First-principles data

crystal	symmetry	case	method	result
GeSb₂Se₂Te₂	R3m	-	PBEsol	calculated energy band gap 0.00 eV
Hg₂Mg₂SSe₃	Fmm2	-	PBEsol	cell volume per atom 26.6 Å3/atom
wurtzite gallium antimonide (101̄0)	-	thickness t = 7.5 Å	PBEsol	average nearest-neighbor distance 2.611 angstrom; separation of the film's two opposite outermost atomic planes 5.581 angstrom; minimum nearest-neighbour distance 2.578 angstrom
GeN₄Si₂	I4̄2d	B_{Si}, substituted fraction x = 1/8	PBEsol	net spin magnetisation per cell 0.994 μ_B; maximum site-projected spin moment 0.078 μ_B